Simulation summary

* La2(O2)3 (space group #167): r2SCAN meta-GGA shear modulus 45 GPa, Young's modulus 118 GPa
* Th3TiN4 (space group #47): r2SCAN meta-GGA shear modulus 103 GPa, Young's modulus 262 GPa
* OsInGaAl (space group #31): r2SCAN+rVV10 shear modulus 74 GPa, Young's modulus 186 GPa
* TaSiAs (space group #62): r2SCAN meta-GGA shear modulus 116 GPa, Young's modulus 282 GPa